Computed values

crystal & space group & system & theory & remark & result \\
\hline
AlH$_2$(N(CH$_3$)$_2$)(a) → AlH(N(CH$_3$)$_2$)(a) + H(a) on NiAl (100) with Al termination & - & - & harmonic transition-state theory on r2SCAN+rVV10//rev-vdW-DF2 & the same calculation in rev-vdW-DF2 missed its lab check on barriers & log10 of the forward rate constant in s⁻¹ at 200 °C 8.8; log10 of the forward rate constant in s⁻¹ at 300 °C 9.6; log10 of the forward rate constant in s⁻¹ at 400 °C 10.2; 300 °C reverse rate constant per site at unit coverages, log10(k/s⁻¹) 10.1; log₁₀ of the surface reaction probability per collision from the gas phase at 300 °C 0.0 \\
TiSi2 & Fddd & interstitial I, I takes a site of Si and pushes that atom out, under 1 bar of I2, if no compound forms & r2SCAN+rVV10 on rescaled r2SCAN geometries & not checked against measurements; the small cell strains the interstitial, raising its energy & common logarithm of the equilibrium I-to-host atom ratio in solid solution at 100 °C -68.0; common logarithm of the equilibrium I-to-host atom ratio in solid solution at 400 °C -40.0; common logarithm of the equilibrium I-to-host atom ratio in solid solution at 800 °C -27.0 \\
NiSi & Pnma & free-standing 1.17 nm thick (010) film, 7 atomic layers, with 3.5 Cl atoms/nm² adsorbed in an ordered layer on the top face, 300 K, current along [001] & PBEsol on rescaled r2SCAN geometries & not checked against measurements & ballistic conductance per unit width G/W 6.13 G₀/nm; Sharvin conductance per unit cross section G$_{Sh}$/A 0.407 ×10¹⁵ S/m²; (G$_{bal}$/A)/(G$_{bal}$/A)_bulk 0.797; (σ/τ)/(σ/τ)_bulk at equal constant τ 0.473; ballistic conductance ratio G/G$_{clean}$ (same crystallographic direction) 0.892 \\
gas-phase ligand exchange MoH2(EtCp)2 + SiH3N(CH3)2 → MoH(N(CH3)2)(EtCp)2 + SiH4 & - & - & ωB97M-V//ωB97X-D3(BJ) & not checked against measurements & enthalpy change of the reaction at 298 K 78.6 kJ/mol; ΔG$_r$ at 1 bar and 100 °C 99.5 kJ/mol; ΔG$_r$ at 1 bar and 200 °C 104.9 kJ/mol; ΔG$_r$ at 1 bar and 300 °C 110.1 kJ/mol; ΔG$_r$ at 1 bar and 400 °C 115.3 kJ/mol \\
amorphous gallium zinc oxide with an atomic Ga:Zn ratio of 1:2 & - & Zn atom (bonded to 4 O at 1.91 to 2.06 Å) (the 2nd highest in coupling of 3 such), undefected host, quenched structure no. 4 & LAK on r2SCAN geometries & such values missed their lab check; a learned potential made the glass & zinc-67 quadrupolar coupling C_Q -13.9 MHz \\
diamond (C) & - & substitutional Cd impurity, charge 0, spin 1, about C3v symmetry, nucleus: C with 4 C at 1.51 to 1.55 Å, 2.28 Å from the atom with the most spin, mean of 3 alike & HSE06 & - & ¹³C hyperfine tensor eigenvalue with the smallest absolute value 10.5 MHz; ¹³C hyperfine tensor eigenvalue with the second-largest absolute value 10.7 MHz; A(¹³C) principal value (largest in magnitude) 16.4 MHz; core contribution to A$_{iso}$(¹³C) -1.71 MHz \\
reaction Hf(N(CH3)2)Cp(NH)* → Hf(N(CH3)2)(Cp)* + NH* on Hf/N-terminated HfN(100) & - & - & rev-vdW-DF2 & this method missed its lab check & transition-state energy relative to the adsorbed reactant 2.07 eV \\
amorphous In-Ga oxide (In:Ga = 1:1) & - & O atom (bonded to 3 Ga; 3.23 Å from the defect) at an O vacancy with one H 3.0 Å away (charge +1; as H on metal; the missing O was bonded to 2 In and 2 Ga; the metals nearest to the vacant site are In at 2.2 Å, Ga at 2.4 Å, Ga at 2.4 Å, In at 2.8 Å and Ga at 3.4 Å) & LAK on r2SCAN geometries & such values missed their lab check; a learned potential made the glass & nuclear quadrupole coupling constant C_Q of ¹⁷O 4.86 MHz \\
amorphous indium zinc oxide with an atomic In:Zn ratio of 1:5 & - & O atom (bonded to 4 Zn; 3.04 Å from the defect) at interstitial H (charge -1; as H on metal; nearest metals Zn at 1.7 Å, In at 1.9 Å, Zn at 2.7 Å, Zn at 2.8 Å and Zn at 3.0 Å) & HSE06 on r2SCAN geometries & such values missed their lab check; a learned potential made the glass; usually not the lowest form at this charge; includes a lasting rearrangement of the glass & nuclear quadrupole coupling constant C_Q of ¹⁷O 2.44 MHz \\
gaseous AsMe2(NHtBu)⁺ & - & doublet, cation of: (tert-butylamino)dimethylarsine & ωB97X-D3(BJ) & - & q$_{Hirshfeld}$(As) 0.47 e; lowest sum of Hirshfeld atomic charges over one CH3 ligand 0.11 e; most positive Hirshfeld ligand charge q(CH3) 0.12 e; Hirshfeld charge on the tert-butylamido ligand 0.30 e; Hirshfeld spin population ρ$_{spin}$(As) 0.44; minimum Hirshfeld spin population on a single methyl ligand 0.06 \\
amorphous indium gallium oxide with an atomic In:Ga ratio of 2:1 & - & In atom (bonded to 6 O; 3.82 Å from the defect) at interstitial H (charge -1; as a hydroxyl; nearest metals In at 2.6 Å, In at 2.6 Å, Ga at 2.8 Å, Ga at 2.9 Å and In at 2.9 Å) & r2SCAN & such values missed their lab check, which had only other elements; a learned potential made the glass; it may ionize in a larger cell; metals trap two of the electrons, and in HSE06 such forms are almost never as stable as charge +1; includes a lasting rearrangement of the glass & C_Q (e²qQ/h) of ¹¹⁵In 278 MHz; quadrupolar asymmetry 0.64 \\
wurtzite AlN & #186 & Zr at the Al position, 300 K, defect conc. 1E20/cm3, q = -1, 2 unpaired e⁻, relaxation-time approx., excl. free-carrier scattering & HSE06 (partly with r2SCAN force constants) + T-matrix and Boltzmann transport & the same calculation in r2SCAN missed its lab check on dopants that give free carriers; the defect's scattering is probably a little low; leaves out scattering by the defect's spin or reorientation; from a small supercell, whose images affect the defect strongly & cut-off frequency below which phonon modes account for 50% of the lattice heat conduction 3.0 THz; cutoff phonon mean free path for 50% accumulation of κ$_{lat}$ 230 nm \\